First-principles data

Formula	Space group	System	Functional	Remark	Result
ordered Hf0.2Zr0.8Se1.4Te0.6	P3m1	-	LDA	-	formation energy -1.2 eV atom⁻¹
Hf3Nb3CoSb2	P-62m	-	PBEsol	-	Debye temperature (elastic) 322.7 K
Au7Ag2In2	C2/m	(110) slab, 12.4 Å thick	BLYP	doubtful: the cells may differ in a second way, such as a distortion that only some of them made, so their differences needn't come from the stated change	near-Fermi-level density of states (DOS, window half-width ≈ 0.2 eV) 0.365 states/eV per atom
HfPd2Ag	P4/mmm	Zr substituting for Hf, 1 in 8	r²SCAN	-	ΔE_sub 0.1 eV
ordered CdS0.5Se0.5	Pmmn	(100) slab, 5.8 Å thick	PBEsol	-	surface energy 0.8 J/m²
ordered Zr0.5Ti0.5TaSi4	C2	vanadium substitutional on Ta, on 1 of 6 sublattice sites	PBEsol	-	near-Fermi-level density of states (DOS, window half-width ≈ 0.4 eV) 0.434 states/eV per atom
Y2HfP3	P-3m1	neutral He at an interstitial site, 24-atom supercell, elemental reference states	PET-MAD-S 1.6 (machine-learned potential)	-	ΔEf 2.0 eV
NbMoSSe3	Pmm2	Te substitutional on S, on 1 of 4 sublattice sites	MS0	-	near-Fermi-level density of states (DOS, window half-width ≈ 0.4 eV) 0.470 states/eV per atom
Nb2Sn3S10	C2/m	-	r²SCAN+D3(BJ)	-	formation energy -0.8 eV atom⁻¹
Mg2ZnO3	Cmc21	(100) slab, 9.8 Å thick	TASK	-	VBM depth below vacuum 5.3 eV
BaOsBiO6	P312	neutral H at an interstitial site, supercell of 27 atoms	PBEsol	-	near-Fermi-level density of states (DOS, window half-width ≈ 0.4 eV) 0.407 states/eV per atom; spin polarization P close to the Fermi level 23.23 %; M_tot per cell 1.858 μB; max. atomic spin moment ms 0.307 μB
Fe3C-type Pt3Si	-	Zn substitutional on Pt (site 2 of 2), on 1 of 24 sublattice sites	MS-B86bl	-	near-Fermi-level density of states (DOS, window half-width ≈ 0.4 eV) 0.338 states/eV per atom
KIrS2	-	(11-20)-oriented slab, around 11 Å in thickness, indices relative to the ordered structure's axes	HSE06	-	computed energy gap 1.4 eV
CdPbO3	R-3	P substitutional on O, on 1 of 18 sublattice sites	HSE12	-	computed largest eigenvalue gap in the neighborhood of the Fermi level 0.590 eV; computed energy separation between the highest filled and lowest empty states 0.590 eV; M_tot per cell 1 μB; max. atomic spin moment ms 0.558 μB
Sc2Sb	P4/nmm	(101) slab, 3.7 Å thick	HISS+SOC	-	workfunction 2.2 eV
Ca2Ir2RuAu	C2/m	-	r²SCAN+rVV10	-	near-Fermi-level density of states (DOS, window half-width ≈ 0.4 eV) 0.785 states/eV per atom